Calculated properties

compound; symmetry; system; method; remark; result
AlN (10-10) surface, bare before adsorption, with 2.2 × 10¹⁴ Cl atoms/cm² adsorbed; -; reaction Cl(g) → Cl(surface), 0.93 nm² surface cell; rev-vdW-DF2//r2SCAN+rVV10; not checked against measurements; mean ΔE_rxn from zero up to this coverage -3.14 eV
bare m-HfO2(-111) surface; -; "C atom (bonded to 2 H and C, and to Hf of the surface; one of 2 alike) of intact adsorbed C2H4, adsorption density 0.76 nm⁻²"; PBEsol ΔSCF on r2SCAN+rVV10 geometries; not checked against measurements; C 1s XPS chemical shift referenced to the C atom bonded to C and 2 H in the free C2H4 molecule -0.83 eV
pristine Si(100) with tilted dimers in a p(2×2) arrangement; -; BCl3 adsorbed, supercell area 1.18 nm², p_gas = 10 Pa; transition-state theory on HSE06-D3(BJ)//r2SCAN+rVV10; not checked against measurements; log10 of the equilibrium fractional coverage by the intact molecule at 250 °C, ignoring reactions -1.8
β-phase Si3N4 (0001) surface with areal densities of 6.0 NH2/nm² and 6.0 NH/nm²; -; band of the symmetric N-H stretch of weakly hydrogen-bonded NH2 bonded to Si (5 modes per cell) at the reacting site before the step Mo(CO)6 → Mo(CO)5* + CO, cell area 1.5 nm²; DFT (PBEsol); not checked against measurements; IR intensity per cell from the dynamic dipole normal to the surface 11 km/mol
amorphous phase of InGaZnO4 (3 K/ps quench); -; In atom (bonded to 5 O at 1.98 to 2.32 Å), pristine structure from quench run 3; HSE06 on r2SCAN geometries; "such values missed their lab check, which had only other elements; a learned potential made the glass"; ¹¹⁵In C_Q -285 MHz
zinc-blende GaAs; F-43m; vacancy of Ga, charge 0, spin 3/2, about C3v symmetry, nucleus: As with 4 Ga at 2.45 to 2.47 Å, 4.02 Å from the atom with the most spin, mean of 3 alike; DD-PBE0 on HSE06 geometries; rough, as it's sensitive to the k-mesh; arsenic-75 quadrupolar coupling constant CQ 17.8 MHz
RuCl on O-precovered Ru(0001) (11.8 O/nm²); -; surface cell area 1.02 nm²; RPBE//rev-vdW-DF2; the same calculation in rev-vdW-DF2 missed its lab check on clean surfaces; "formation energy relative to Ru(s), HCl(g) and H2(g) 0.93 eV; ΔΔE_ads vs. clean surface (positive = weaker binding) 1.10 eV"
intermediate in the aqueous cleavage of the Si-O bond of Si(OSiH3)2(CH3)-OSiH3 (a cluster model of a low-k organosilicate) by HF; -; "3 further explicit waters, etchant at 1 mol/L, associative path; at this point: adduct"; ωB97M-V/SMD//B3LYP-D4; -; "Wiberg index of the scissile Si–O bond to the leaving group 0.47; intrinsic atomic orbital (IAO) charge on the Si center 1.80 e; IAO partial charge of the leaving oxygen atom -0.97 e; Wiberg bond order (WBO) of the new silicon–fluorine bond 0.45"
Si0.5Ge0.5(100), with OH on each dimer's Si and H on its Ge, on alternate sides of the row; -; "surface O atom (bonded to Si, and to Si of the adsorbate; 0.1 Å above the adsorbate-free surface's top heavy atom) beside the adsorbed product of the step O-H* + SiMe3(NMe2) → O-SiMe3* + HNMe2, coverage 0.82 per nm²"; r2SCAN on r2SCAN+rVV10 geometries; "one random arrangement of the alloy; the product may have lower forms"; "net Bader charge of the oxygen atom in the ground state -1.65 e; q_Bader(O) with the core hole (hole charge included) -0.96 e"
amorphous In-Ga-Zn oxide (In:Ga:Zn = 1:1:4); -; O atom (neighbours Zn at 1.93 Å (which has 4 O), Zn at 1.94 Å (4 O), Zn at 1.94 Å (4 O), In at 2.16 Å (6 O)), defect-free, quenched sample 2; HSE06 ΔSCF on r2SCAN geometries; "not checked against measurements; a learned potential made the glass"; ΔEB(O 1s) with respect to the pristine-film O average -0.07 eV
gaseous WOCl4(PMe3); -; name: tetrachlorooxo(trimethylphosphine)tungsten; ωB97M-V//ωB97X-D3(BJ); -; "Cl 3p contribution to the orbital from which the electron is removed in vertical ionisation 57 %; P 3p contribution to the orbital from which the electron is removed in vertical ionisation 22 %; C 2p contribution to the orbital from which the electron is removed in vertical ionisation 5 %; W 5d contribution to the orbital from which the electron is removed in vertical ionisation 4 %; P 3s contribution to the orbital from which the electron is removed in vertical ionisation 4 %; hole-orbital RMS radius (vertical ionisation) 2.3 Å"
the gas-phase dissociative ionization e⁻ + BH2(OSiMe3) → BH(OSiMe3)⁺ + H + 2 e⁻; -; -; ωB97M-V//ωB97X-D3(BJ); not checked against measurements; thermochemical threshold Eth(0 K) 9.86 eV
gas-phase dissociation Zr(NH2)(NMe2)2⁺ → Zr(NMe2)2⁺ + NH2; -; -; ωB97M-V//ωB97X-D3(BJ); not checked against measurements; ΔE_diss(0 K) 4.58 eV
alpha-quartz SiO2; P3221; Zn interstitial migration, path: the lowest for long-range travel along one line, charge 0; HSE06 hybrid DFT; "a rival form or path lies close; not checked against measurements"; "migration volume (positive if pressure raises the barrier) 7.2 Å^3; dE_m/dε for in-plane biaxial strain, (001) plane (ε > 0 in tension) -37 meV/%; (∂Em/∂ε)_min over orientations, uniaxial stress along [100], tension positive -31 meV/%; largest (most positive) strain coefficient of the migration energy among orientations, under uniaxial tension along [100] -6 meV/%"
the gas-phase dissociation SiI4 → SiI3 + I; -; -; PBE0-D3(BJ)//ωB97X-D3(BJ); not checked against measurements; bond strength (BDE, 0 K) 2.77 eV
layered hexagonal (held flat) AlN with In on 16.7% of the cation sites, with the dopants filling whole columns along c; -; stress-free, Al40In8N48 cell; r2SCAN+rVV10; not checked against measurements; energy relative to the wurtzite phase 329.1 meV per formula unit
SF6/θ-TaN(0001), bare Ta termination; -; undissociated, 1.12 molecules/nm²; r2SCAN+rVV10; "the surface is metastable, as it has a lower form; at best metastable, as a reacted form is lower in r2SCAN+rVV10"; "adsorbate net charge from Bader analysis -0.08 e; ΔWF on adsorption -0.19 eV"
Cu; Fm-3m; Si on Cu's site, 108-site supercell; r2SCAN meta-GGA; -; "partial charge on silicon from Bader analysis 0.11 e; shortest Si-Cu interatomic distance 2.52 Å; distance of the silicon atom from its nominal lattice position 0.00 Å; nearest-neighbour coordination of silicon 12; relaxation volume ΔV_rel 0.7 Å^3; isotropic elastic dipole P_iso 0.8 eV"
an O vacancy near the interface of amorphous Al2O3 on amorphous InGa3Zn2O8; -; 3.1 Å into the amorphous Al2O3 from interface 2, at a site bonded to 3 Al; r2SCAN meta-GGA; "one site in one model; one charge is only metastable; the same calculation in HSE06 missed its lab check"; +1/0 trap level above the valence band edge of amorphous InGa3Zn2O8 2.74 eV
wurtzite ZnO alloyed with Na and Sc at 4.17% and 4.17% of the cation sites, respectively; -; no applied stress, one quasirandom Zn44Na2Sc2O48 supercell, single-domain homogeneous reversal by way of the h-BN-type structure; HSE06 on r2SCAN+rVV10 geometries; not checked against measurements; switching barrier Eb 102.6 meV per formula unit
cubic W; Pm-3n; point defect Co_W, lowest-energy inequivalent site; r2SCAN meta-GGA; not checked against measurements; impurity formation energy of Co with μ_Co = E_bulk(Co) 0.71 eV
a-In–Ga–Zn–O with cation ratio In:Ga:Zn = 5:1:6; -; O atom (bonded to 3 In and 1 Zn at 2.00 to 2.27 Å), pristine structure from quench run 1; LAK on r2SCAN geometries; "such values missed their lab check; a learned potential made the glass"; oxygen-17 quadrupolar coupling C_Q 1.70 MHz
CaRh2Si2; I4/mmm; r2SCAN structure; DFT (PBEsol); -; "ballistic conductance per unit area across the (001) plane 0.539 ×10¹⁵ S/m²; ballistic conductance per unit area across the (100) plane 0.431 ×10¹⁵ S/m²; ballistic conductance per unit area across the (110) plane 0.426 ×10¹⁵ S/m²; ballistic conductance per unit area across the (101) plane 0.448 ×10¹⁵ S/m²; ballistic conductance per unit area across the (111) plane 0.434 ×10¹⁵ S/m²"
clean W(110) vs. amorphous SiO2 with 4.1 OH/nm²; -; "initial uptake of tetrakis(ethylmethylamido)hafnium after the inhibitor aniline (100 Pa; a full layer wherever it stays), precursor gas at 10 Pa"; transition-state theory on r2SCAN+rVV10 (no better than guessing on published processes); "this method missed its lab check on sticking probabilities; first steps on ideal surfaces, not a film's selectivity; one patch of a glass that a learned potential made; the slab has a lower form; this approach missed its lab check on selectivity; uptake on SiO2 may be too high; uptake on W(110) is rough"; "log10[uptake rate on W(110) / uptake rate on SiO2] at 150 °C -2.1; log10[uptake rate on W(110) / uptake rate on SiO2] at 250 °C -3.9; log10[uptake rate on W(110) / uptake rate on SiO2] at 350 °C -5.0"